Computed values

rev-vdW-DF2 predicts that a sheet of alpha-PtO2 [P-3m1] (4 layers) has a cleavage energy of 0.38 J m⁻².

rev-vdW-DF2 gives a free-standing 2D crystal of SSeZr [P3m1, no. 156] (2 layers thick) a mean nearest-neighbor separation of 2.609 Å, a geometric thickness (center to center of the outermost atoms) of 9.053 Å and a mean spacing of neighbouring layers of 6.018 Å.

rev-vdW-DF2 gives BiSSb3Se5 [Pm, no. 6] an atomic volume of 27.1 Å^3/atom.

PBE+D3(BJ) predicts that MoReSe4 [Cm, no. 8] has a formation energy per atom of -0.40 eV atom⁻¹.

GGA-PBE predicts that Ge substituting for Si in Sc4Ir7Si6 [Im-3m] (1 in 12) has a cell parameter a of 8.077 Å, a mean dopant–neighbour distance over the 5 closest atoms of 2.580 Å and a ΔV/V (per-atom volumes) of 0.438 %.

PET-MAD-S 1.6 (machine-learned potential) predicts that a neutral In vacancy (VIn) (next to 2 In and 6 Ta) in In5Ta6 [P63/mmc, no. 194] (tantalum-rich, 44 atoms/cell) has a formation energy E_f of 1.74 eV.

GGA-PBEsol predicts that Cl incorporated on the O sublattice (Cl_O) (next to 1 Se and 1 V) in O4SeV [P21/c, no. 14] (3.12% Cl substitution) has a cell parameter a of 3.794 Å, a b lattice parameter of 9.921 Å, a c-axis length of 8.144 Å, a mean dopant–neighbour distance over the 2 closest atoms of 2.357 Å and a ΔV/V (per-atom volumes) of -0.010 %.

PET-OMat-S (machine-learned potential) predicts that InGaNSb [R3m] (remark: without LO-TO splitting) has a highest phonon wavenumber at q = 0 (without LO–TO splitting) of 506 cm⁻¹.

GGA-PBE predicts that IrRu(11-20) [P-6m2, no. 187] (5.4 Å thick) has an electronic DOS in a window of about ±0.2 eV centered on the Fermi energy of 1.583 states/eV per atom.

GGA-PBEsol predicts that Al10GaInN12 [C2/m, no. 12] has a volumetric mass density of 4.911 g/cc, a mean nearest-neighbor separation of 1.998 Å, a cell parameter a of 9.668 Å, a b lattice parameter of 8.754 Å, a c-axis length of 5.050 Å and a cell angle beta (conventional cell) of 100.0 degrees.

GGA-PBE predicts that a neutral Cu interstitial (Cu_i) in NaCl-type rubidium iodide (cell size N_atoms = 32) has a greatest distance moved by any host atom of 0.145 Å.

PET-OMat-S (machine-learned potential) predicts that PtS4Sn [C2/m, no. 12] (remark: doubtful: it includes the strain energy of another functional's geometry) has a formation energy per atom of -0.37 eV atom⁻¹.

HSE06@PBE predicts that a sheet of Bi2Te3 [R-3m] (2 layers) has an ionisation energy of 5.06 eV. Experimentally, Bi2Te3 (R-3m) has an ionisation energy of 5.3 eV (photoemission threshold).

GGA-PBEsol predicts that CoPd(11-20) [P-6m2, no. 187] (7.9 Å thick) has a mean nearest-neighbor separation of 2.430 Å, a film thickness measured between the outermost atomic centers of 6.861 Å and a shortest interatomic distance of 2.322 Å.

GGA-PBEsol predicts that the (100) surface of ThCu2Si2 [P4/nmm] (4.1 Å film) (remark: doubtful) has an electronic DOS in a window of about ±0.2 eV centered on the Fermi energy of 0.658 states/eV per atom.

rSCAN gives the (110) surface of zinc-blende GaP [F-43m] (9.7 Å film) an electron affinity of 4.38 eV. Experiment gives it an electron affinity of 3.45 eV (single crystal, (110) face, cleaved surface, approximate preliminary value, photoemission).